Simulation summary

At the PBE0-D3(BJ)//ωB97X-D3(BJ) level, the gas-phase ligand exchange WBr5 + BCl3 → WBr4Cl + BBrCl2 (remark: not checked against measurements; strong spin-orbit coupling is left out) shows a relative enthalpy of the transition state at 298 K, doublet path, step 1/2, versus separated reactants of 2.0 kJ/mol.
At the RPBE-D3//r2SCAN+rVV10 level, ZnEt2 adsorbed on GaAs(110), with one OH on each top Ga and one H on each top As (molecular adsorption, coverage 0.74 nm⁻²) (remark: not checked against measurements; the surface is metastable, as it has a lower form) shows an adsorption energy E_ads (negative = exothermic) of -0.75 eV.
At the rev-vdW-DF2 level, a 4-layer stack of GaS in AbbA BccB CbbC AccA stacking (sites lettered from the bottom, anions in capitals) (remark: not checked against measurements) shows a vertical distance between the adjacent surface atomic planes of layers 1 and 2, counted from the bottom of 3.110 Å, a vertical distance between the adjacent surface atomic planes of layers 2 and 3, counted from the bottom of 3.133 Å and a vertical distance between the adjacent surface atomic planes of layers 3 and 4, counted from the bottom of 3.110 Å.
According to r2SCAN+rVV10, a short-circuited Pt(110)/ZrO2(001)/Pt(110) capacitor with a monoclinic (P21/c) film (8 cation planes thick, clamped to the polar phase's lattice, twofold axis a along the polar phase's long axis, fcc Pt strained to fit the film, abrupt single-domain model, at the wider of its two interfaces) (remark: not checked against measurements; the electrode is strained by up to 5.3%; an electrode reconstructed; the film reconstructed here) has a distance between the film's outermost cation plane and the first electrode plane of 2.66 Å, an electrode rumpling (first atomic layer) of 1.32 Å, a Bader charge summed over the near half of the electrode, per interface area of -0.49 e/nm², a mean O Bader charge (outermost O sites of the film) of -1.16 e and a max. height of film O above the film's terminating cation layer of 1.27 Å.
According to HSE06, palladium at a substitutional site in diamond (carbon) (charge 0, spin 1, about C3v symmetry, nucleus: C with 4 C at 1.52 to 1.55 Å, 3.87 Å from the atom with the most spin, mean of 3 alike) has a principal ¹³C hyperfine coupling constant of smallest magnitude of 8.97 MHz, an intermediate-magnitude principal value of the ¹³C hyperfine tensor of 9.12 MHz, a principal ¹³C hyperfine coupling constant of largest magnitude of 12.7 MHz and a core spin-polarisation contribution to the ¹³C Fermi contact term of -0.98 MHz.
At the rev-vdW-DF2 level, decomposition of adsorbed RuH2(PF3)4 to adsorbed RuH2(PF3)3 and adsorbed PF3 on Al/Ru-terminated RuAl(110) (remark: this method puts whole depositions too far uphill; a pose with a barely broken bond is lower) shows a reaction energy for separately adsorbed reactants and products of -2.78 eV.
At the RPBE on r2SCAN geometries level, magnesium in an interstitial position in tantalum carbide (space group Fm-3m, no. 225) (remark: not checked against measurements) shows an E_sol(Mg) vs. bulk Mg of 9.73 eV.
At the r2SCAN+rVV10 level, the reaction O-Ti(NMe2)3* → O-TiH(NMe2)2* + MeN=CH2 (β-hydride elimination; following O-H* + Ti(NMe2)4 → O-Ti(NMe2)3* + HNMe2; the grafted Ti is bonded to one O of the surface) on hydroxylated TiO2 (anatase) (001), 4.7 terminal OH/nm^2 (cell cross-section 1.28 nm² parallel to the surface) (remark: the saddle may be that of another motion; the starting surface has a lower form) shows a d(Ti–H) at the TS (bond formed) of 1.75 Å, a d(C–H) at the TS (bond cleaved) of 2.26 Å, a d(Ti–N) at the TS (bond cleaved) of 2.40 Å and a lower bound on the imaginary mode frequency at the first-order saddle point of 81 1/cm.
According to HSE06+D3(BJ), S-on-O substitution near the interface between an amorphous SiO2 overlayer and a MoS2 monolayer (a-SiO2 side, 4.1 Å from interface 2, site with 2 Si nearest neighbors) (remark: one site in one model; shallow levels aren't counted) has an energetically favoured defect charge q throughout the energy gap of single-layer MoS2 of 0.00 e.
At the PBEsol on r2SCAN geometries level, an Ru atom inserted into amorphous La2O3 (charge state q = +2, arithmetic mean over cells) (remark: not checked against measurements; a learned potential made the glass; a lower path may be missing; may be too low, as a lower state was found; a saddle is unconfirmed; the glass settles at the lowest site, which raises the barrier) shows an activation barrier for moving 10 Å from the ground-state site of 4.06 eV.
At the HSE06 level, oxygen-site nitrogen complexed with magnesium-site aluminum in magnesium oxide (space group Fm-3m, no. 225) (most favourable atomic arrangement for each defect charge) (remark: not checked against measurements) shows a relaxation volume in charge state 0 of -1.1 Å3, a lowest (most negative or least positive) strain derivative of the formation energy among defect orientations, (001) biaxial tension, q = 0 of 8 meV/%, a biaxial strain coefficient of the defect formation energy ((001) plane, tensile positive), highest value over all orientations, charge state 0 of 18 meV/%, a rate of change of the formation energy with uniaxial-stress tensile strain along [110], q = 0, lowest value over orientations of 4 meV/% and a rate of change of the formation energy with uniaxial-stress tensile strain along [110], q = 0, highest value over orientations of 9 meV/%.
According to CCSD(T) with a fixed core hole on r2SCAN+rVV10 geometries, a C atom (bonded to 3 H and N) of gaseous methyl isocyanide (CNMe) (isolated gas-phase molecule) has a C 1s core-level shift with respect to C bound to 4 H atoms in gaseous CH4 of 2.56 eV.
At the RPBE ΔSCF on r2SCAN+rVV10 geometries level, a C atom (bonded to 3 H and C) of intact adsorbed EtI on bare W(110) slab (surface concentration Γ = 0.88 nm⁻²) (remark: not checked against measurements; at best metastable, as a reacted form is lower) shows a core-level C 1s binding-energy shift (relative to C bonded to 3 H and C in gaseous EtI, after adding the adsorbate-free surface's work function) of -1.43 eV.
According to DD-PBE0 on HSE06 geometries, Cd on Si's site in 4H-SiC (space group P63mc) (4H polytype, charge 0, spin 1, on the hexagonal site of Si, about Cs symmetry, nucleus: Si with 4 C at 1.85 to 1.89 Å, 1.85 Å from the atom with the most spin, mean of 2 alike) (remark: rough, as it's sensitive to the k-mesh; the isotropic part lacks core polarization) has a Si-29 contact hyperfine constant of 11.6 MHz and an anisotropic ²⁹Si hyperfine constant b (A∥ = a + 2b) of -0.80 MHz.
At the r2SCAN-D4/SMD//B3LYP-D4 level, the cleavage of the Si–N bond of the silicon nitride cluster model Si(OH)3-NHSiH3 by HF in aqueous solution (1 M etchant, 6 more waters treated explicitly, associative channel) (remark: this method missed its lab check; ωB97M-V's Si-N barriers are far below those from measured etch rates) shows a largest free energy barrier at 25 °C measured from the reactants or any preceding minimum of 41.2 kJ/mol and a log10(k_Eyring/s⁻¹) per bond at 25 °C with 1 mol/L etchant of 5.6.
At the rev-vdW-DF2 level, a single tin atom substituted into the titanium lattice 4.5 Å beneath the (0001) face (remark: this method missed its lab check on pure metals; magnetic, but relaxed without spin) shows an E_f(Sn_Ti) with μ_Sn from solid α-Sn and μ_Ti from solid Ti of -1.11 eV.
According to r2SCAN ΔSCF on r2SCAN+rVV10 geometries, an O atom (in a molecule with no bond to the surface; bonded to C and Hf) of intact adsorbed Hf(MeCp)2Me(OMe) on amorphous SiO2 with a surface Si-CH3 density of 4.1 nm⁻² (surface concentration Γ = 0.69 nm⁻²) (remark: not checked against measurements; one small patch, and a learned potential made the glass) has a core-level O 1s binding-energy shift (relative to O bonded to C and Hf in gaseous Hf(MeCp)2Me(OMe)) of -0.94 eV, an initial-state part of the O 1s shift (relative to O bonded to C and Hf in gaseous Hf(MeCp)2Me(OMe)) of -0.20 eV and a final-state (screening) part of the O 1s shift (relative to O bonded to C and Hf in gaseous Hf(MeCp)2Me(OMe)) of -0.74 eV.
At the r2SCAN+rVV10 level, the band of the antisymmetric C-H stretch of CH3 bonded to Si (2 modes per cell) at the reacting site after the step SiHMe3 → SiMe3* + H* on bare ruthenium (0001) substrate (cell covering 1.0 square nanometres) (remark: the product may have lower forms) shows a mean length of the bonds involved in the stretch of 1.094 Å and an interatomic force constant along the bond axis, from the Cartesian Hessian of 30.3 eV/Å².
At the r2SCAN level, an In atom (neighbours O at 2.00, 2.03, 2.05 and 2.12 Å; nearest metal Ga at 3.13 Å; 2.39 Å from the defect) at an O vacancy (charge +2; the missing O was bonded to 3 In and 1 Zn; nearest metals Zn at 2.1 Å, In at 2.3 Å, In at 2.4 Å, In at 2.6 Å and Ga at 3.8 Å) in amorphous phase of In-Ga-Zn-O with 3:1:1 cation stoichiometry (remark: not checked against measurements; a learned potential made the glass; without the cell's charged background, about 0.2 eV higher per unit of positive charge; with the core hole its sign may differ) shows an initial-state In 1s core-level binding energy shift relative to the In average in the defect-free film of 0.83 eV and an initial-state ΔBE(In 1s) vs. the same atom without the defect of 0.66 eV.
According to r2SCAN+rVV10, the reaction O-H* + Sn(iPr)(NMe2)3 → O-Sn(iPr)(NMe2)2* + HNMe2 (first ligand exchange) on α-Al2O3(0001) bearing 15.3 bridging OH per nm² (hydroxylated) (calculated in a cell of 1.37 square nanometers) has a product bond length r(Sn–O) for the newly formed bond of 2.01 Å.
According to B3LYP-D4/C-PCM, the transition state in the aqueous cleavage of the Sn-O bond of Sn(OH)3-OSn(OH)3 (a cluster model of SnO2) by water (4 further explicit waters, in pure water, hydrolysis; at this point: Sn-O breaks and H transfer) has an internuclear distance of the scissile Sn–O bond to the leaving group of 2.610 Å and a modulus of the imaginary frequency ωi of 562 1/cm.
According to r2SCAN+rVV10, a single quintuple layer of Al2SSe2 in the α-In2Se3 type with Se-Al-S-Al-Se atomic sheets from the bottom (in a form with sixfold metals and the middle anion off-centre, on its own relaxed lattice) (remark: not checked against measurements) has a relative energy (polar phase set to zero) of 179.58 meV per 5-atom cell.
At the DD-PBE0 on HSE06 geometries level, hydrogen in an interstitial position complexed with zirconium-site lanthanum in zircon-type ZrSiO4 (charge -1, spin 1/2, about C1 symmetry, nucleus: Zr with 8 O at 2.15 to 2.36 Å, with the most spin) (remark: this charge is never the stable one) shows a Voronoi atomic spin population ρ of 0.722 electrons.
According to r2SCAN+rVV10, interstitial O near the interface of amorphous Al2O3 on monolayer MoS2 (2.1 Å into the amorphous Al2O3 from interface 1, bonded to 1 Al + 1 O at charge +2, bonded to 2 Al + 1 H at charge -2) (remark: one site in one model; a metastable level in HSE06; the defect moves or rebonds away from this site; the same calculation in HSE06 missed its lab check) has a thermodynamic charge transition level ε(0/-1) relative to the valence band maximum of monolayer MoS2 of 1.05 eV.